Computed values

hybrid DFT (HSE06) predicts that Pb2LaNbO6 [I4/m] has a mean atomic volume of 15.3 Å³/atom.
DFT (r2SCAN) gives Cu2HgTiSSe3 [Cm] a frequency of the lowest Γ-point optical mode (negative values denote imaginary frequencies) of 34.65 cm-1.
DFT (LDA) predicts that tetragonal NiPtAl₄ [P4/mmm] has a N(E) within ~0.4 eV of EF of 0.405 states/eV per atom and a ΔH_mix relative to PtAl₂ (Fm-3m) and NiAl₂ (Fm-3m) of 7.191 meV per atom.
DFT (r2SCAN) predicts that Hf3ScAg4 [I4mm] has a frequency of the lowest Γ-point optical mode (negative values denote imaginary frequencies) of 69.34 cm-1.
DFT (r2SCAN) gives orthorhombic Li₂TiSe₃ [Imm2] a mean atomic volume of 24.6 Å³/atom.
hybrid DFT (HSE06) gives rhombohedral SrBiO₃ [R-3] a lattice parameter along the a axis of 6.081 Å, a c of 14.58 Å, a ρ_calc of 7.352 g/cm3, an average nearest-neighbor distance of 2.201 Å and a Bi–neighbour distance averaged over the 6 closest atoms of 2.210 Å.
hybrid DFT (HSE06) predicts that orthorhombic Mg₃PbSe₄ [Pmmm] has a calculated energy gap of 0.94 eV.
RPA@r²SCAN gives WAlC2 [P3m1] a formation energy of 0.30 eV per atom.